First-principles data

A Zn atom (bonded to 4 O at 1.91 to 2.22 Å) in low-density non-crystalline InGaZnO₄ (mass density 5.24 g/cm³) (melt-quench model no. 6, without defects) was studied in HSE06 on r²SCAN geometries (remark: such values missed their lab check; a learned potential made the glass), where its nuclear quadrupole coupling constant C_Q of ⁶⁷Zn equals 27.4 MHz.
Within r²SCAN-D4/SMD//B3LYP-D4, the aqueous cleavage of the Hf-N bond of Hf(NH2)3-NHHf(NH2)3 (a cluster model of a nitrogen-rich nitride of Hf) by HF2⁻ (3 further explicit waters, etchant at 1 mol/L, a path on which the metal first binds the new group) (remark: this method missed its lab check; in ωB97M-V/SMD it lies below a neighboring minimum, so is no barrier from that side; includes the metal's uptake of water; the metal may hold too few waters; forms with a further bridge, which can be much lower, were left out) is found to have a Gibbs free energy of the first transition state (Hf-F bond formation) relative to the separated reactants at 25 °C of -327.1 kJ/mol.
Within PBEsol (partly with r²SCAN force constants) + T-matrix, a substitutional manganese dopant in diamond (carbon) (+1 charge state with 2 unpaired e⁻) (remark: not checked against measurements; leaves out scattering by the defect's spin or reorientation; from a small supercell, whose images affect the defect strongly) is found to have a phonon-scattering resonance frequency f_res of 6.6 THz.
the gas-phase dissociation tBu⁺ → CMe2⁺ + CH3 (parent molecule: tert-butyl radical) was studied in ωB97M-V//ωB97X-D3(BJ) (remark: not checked against measurements), where its energy change on dissociation at 0 K equals 4.87 eV.